{"compound": "tetragonal La2MgRuC", "space_group": "P4/mmm", "method": "r2SCAN", "real permittivity ε′ at 633 nm": -2.9, "imaginary part of the dielectric function at 633 nm": 15}